Task: estimate the r2SCAN molecular dynamics result for a primary knock-on oxygen atom in InGaZnO4 (layered, Ga/Zn ordering, b < a < c, PKA with 2 Ga and 2 Zn nearest neighbours, 182 atoms at 0 K, fired in the [0.08 1 0.03] direction, 40° from the closest bond, track passing 0.6 Å from the O atom 3.2 Å ahead, one simulation of a 17.2 eV kick).
Answer: final distance of the struck atom from its site 3.7 Å